Calculated properties

compound	case	method	remark	result
polar orthorhombic Hf0.5Zr0.5O2(001) thin film (space group Pca2_1) with silicon-terminated CoSi2(001) top and bottom electrodes shorted together	8 cation planes thick, ordered alloy, fluorite-type CoSi2 strained to fit the film, abrupt single-domain model, polarization counted from cubic fluorite, with 1 O removed for each outermost cation at its top interface, polarized toward the top interface	RPBE on r²SCAN+rVV10 geometries	the same calculation in HSE06 missed its lab check; the electrode is strained by up to 5.1%	Schottky barrier for electrons ΦBn (P away from the contact) 1.17 eV; n-type SBH (polarization into the interface) 0.38 eV; hole injection barrier at the electrode from which the polarization points away 2.94 eV; hole Schottky barrier height with polarization pointing toward the interface 3.73 eV
gas-phase dissociative electron attachment e⁻ + W(SiMe3)F5 → WF5 + SiMe3⁻	-	ωB97M-V//ωB97X-D3(BJ)	not checked against measurements	thermochemical threshold at 0 K 1.04 eV
amorphous InGaZnO4 of low density (4.75 g/cm³)	metal with the most spin at an O vacancy (charge +1)	LAK on r²SCAN geometries	not checked against measurements; a learned potential made the glass; the isotropic part lacks core polarization; such forms are almost never the stable ones	isotropic ⁶⁹Ga hyperfine coupling (mean over 11 sites where that is Ga) 1531 MHz; isotropic ⁶⁹Ga hyperfine coupling (lowest of 11 sites where that is Ga) 914 MHz; isotropic ⁶⁹Ga hyperfine coupling (highest of 11 sites where that is Ga) 3031 MHz; scatter (1σ) of the isotropic ⁶⁹Ga hyperfine coupling (over 11 sites where that is Ga) 704 MHz
atomic F adsorbed on TiN(111), with a full layer of NH in the places of the next N	coverage 1.08 per nm²	r²SCAN+rVV10	an idealized termination; a bond of the surface opens	net atoms-in-molecules (Bader) charge on the adsorbate -0.68 e; ΔΦ_ads 0.55 eV; size of the Hirshfeld-partitioned spin moment on the adsorbed species 0.00 μ_B
bare Co(0001) slab	MoCl5 adsorbed on a full inhibitor layer of (dimethylamino)trimethylsilane (bound by SiMe3(NMe2) → SiC5H14N* + ½ H2; 2.0 per nm²), less one molecule per cell,, 1.47 nm² supercell	rev-vdW-DF2//r²SCAN+rVV10	not checked against measurements	adsorption energy of the intact molecule, negative when bound -4.61 eV
the gas-phase oxidative addition Rh(C2H4)Cp + SiH4 → RhH(C2H4)(SiH3)Cp	-	PBE0-D3(BJ)//ωB97X-D3(BJ)	the same calculation in ωB97M-V missed its lab check on transition metals' reaction enthalpies	ΔHr(T = 298 K) -174.7 kJ/mol
α-quartz SiO2(0001) with 9.7 geminal silanols per nm²	etch step (*O)2SiF2 + HBr(g) → (*O)SiBrF2 + *OH (HBr breaking the Si-O back bond), 1.44 nm² cell	r²SCAN+rVV10	-	zero-point energy term ΔZPE in the reaction barrier from the adsorbed state 0.08 eV; change in zero-point energy from the separated reactants to the transition state 0.13 eV; ZPE correction to the reactant adsorption energy 0.05 eV; ZPE correction to the reaction energy (separated reactants → product) 0.13 eV
amorphous indium gallium zinc oxide with an atomic ratio of In:Ga:Zn = 3:1:2	O atom (bonded to 2 In, 1 Ga and 1 Zn; 2.95 Å from the defect) at interstitial H (charge -1; as a hydroxyl; nearest metals Zn at 2.2 Å, In at 2.4 Å, In at 2.6 Å, In at 2.7 Å and Ga at 3.0 Å)	HSE06 on r²SCAN geometries	such values missed their lab check; a learned potential made the glass; metals trap two of the electrons, and in HSE06 such forms are almost never as stable as charge +1	C_Q (e²qQ/h) of ¹⁷O 3.35 MHz
Si3Ge (P-4m2) with Te on 4.17% of the Si sites (1.5×10²¹ cm⁻³)	ordered alloy, periodic array of neutral dopants, site beside 2 Si and 2 Ge, at the undoped r2SCAN lattice, site symmetry mm2, no spin-orbit coupling	LAK on r²SCAN geometries	not checked against measurements; another form is close in energy, and other methods may prefer it	VBM energy of the doped crystal relative to the pristine VBM, after alignment at the host cores -0.172 eV; unfolded weight at the valence band edge Ev 95 %; Te character at the top of the valence band 5.5 %; CBM energy of the doped crystal relative to the pristine CBM, after alignment at the host cores -0.162 eV; unfolded weight at the conduction band edge Ec 95 %; CBM weight on Te 5.6 %
(Zn, Zr)-codoped w-GaN with Zn on 25% and Zr on 25% of cation sites	unstressed, disorder represented by a single Ga24Zn12Zr12N48 quasirandom cell	r²SCAN+rVV10	not checked against measurements	piezoelectrically stiffened longitudinal sound velocity along the c axis 6.45 km s⁻¹
surface-bound MoOCl2 on (001)-oriented, Mo/N-terminated beta-phase Mo2N	-	rev-vdW-DF2	this method missed its lab check; some starts fell apart, so it may be short-lived	energy of adsorption (negative = exothermic) -5.01 eV; formation energy taking Mo(s), HCl(g), H2O(g) and H2(g) as the reference states -3.93 eV
gaseous SiH2I2	name: diiodosilane	ωB97X-D3(BJ)	-	charge on the Si atom from Hirshfeld population analysis (HPA) 0.24 e; q_Hirshfeld per H atom -0.06 e; q_Hirshfeld per I atom -0.06 e